Calculated properties

Q: What does HSE06 at r²SCAN's lattice give for an interstitial K atom next to a C atom occupying an O lattice site in α-quartz silica (charge state +1, C1 symmetry)?
A: The mean distance from C to 2 Si neighbours (for the defect's C) is 1.820 Å.

Task: estimate the r²SCAN result for an interstitial C atom next to a substitutional Bi impurity in diamond cubic silicon (Fd-3m) (charge state +1, Cs symmetry).
Answer: mean distance from C to 2 Si neighbours (for the defect's C, 64-site cell, one k-point) 1.747 Å and net spin moment 0 μB

Task: estimate the HSE06 at r²SCAN's lattice result for an interstitial C atom in zinc-blende GeSi (ordered alloy, q = -1, point group Cs).
Answer: mean distance from C to 2 Si neighbours (for the defect's C, 64-site cell, one k-point) 1.774 Å